DFT results

When Ru in Fm-3m, no. 225 ((111) biaxial tension, equal in-plane strains, zero out-of-plane normal stress) is calculated with r²SCAN (remark: run without spin, though a magnetic state lies lower at the highest stress), the stiffness of the softest long-wavelength acoustic wave (at 2% biaxial strain) is 110.9 GPa.
We ran r²SCAN on PtAl2 in Fm-3m, no. 225 (fluorite-type, (001)[110] shear at a fixed pressure of 4 GPa, other stresses relaxed, stresses and strains counted from the 4 GPa hydrostatic state) (remark: past the first instability in r2SCAN) and found that its stiffness of the softest long-wavelength acoustic wave (at 10.5% shear strain) is 1.2 GPa, its stiffness of the softest long-wavelength acoustic wave (at 14% shear strain) is -4.0 GPa, its stiffness of the softest long-wavelength acoustic wave (at 21% shear strain) is -24.1 GPa and its stiffness of the softest long-wavelength acoustic wave (at 35% shear strain) is -22.2 GPa.
When HfC in Fm-3m, no. 225 (tensile loading in the [110] direction, uniaxial stress state) is calculated with r²SCAN (remark: past the first instability in r2SCAN), the stiffness of the softest long-wavelength acoustic wave (at 17.5% tensile strain) is 15.9 GPa, the stiffness of the softest long-wavelength acoustic wave (at 20% tensile strain) is -6.0 GPa and the stiffness of the softest long-wavelength acoustic wave (at 22.5% tensile strain) is -26.2 GPa.
When TaAl3 in I4/mmm (D022 structure, in hydrostatic tension) is calculated with r²SCAN, the stiffness of the softest long-wavelength acoustic wave (at 12% mean linear strain) is 19.7 GPa.